DFT results

formula, system, method, remark, result
"uncharged 180° domain wall in an SnS-type monolayer of Pb2STe (Pb and S above, Pb and Te below)", "started on a row with a lower metal, two walls per 10 cells", PBEsol, "not checked against measurements; the wall may be at a saddle, and functionals differ widely", "domain wall energy (negative if stripe domains are favored) 15.22 meV/Å; wall width (steepest-slope definition, between rows) 5.4 Å; max. polar off-centering between DWs divided by the monodomain value 1.01"
"uncharged 180° domain wall in an SnS-type monolayer of Sn2STe (Sn and S above, Sn and Te below)", "walls begun at an upper-metal row, 6 cells per period with two walls", LDA, "not checked against measurements; the wall may be at a saddle, and functionals differ widely", domain wall energy (negative if stripe domains are favored) 28.46 meV/Å; max. polar off-centering between DWs divided by the monodomain value 1.02